DFT results

Formula	Case	Theory	Remark	Reaction energy with each species adsorbed separately [eV]
reaction Ru(C2H5)Cp(CO)2* → Ru(cyclo[CCHCHCHCH])(C2H5)(CO)2* + H* on Ru(10-15)	-	RPBE//rev-vdW-DF2	this method puts whole depositions too far uphill	-1.03
BH3* dissociation to BH2* + H* on (CH3)3CN/Mo(110) with 1.7 (CH3)3CN species/nm²	in-plane cell area 1.75 nm²	rev-vdW-DF2	not checked against measurements	-0.30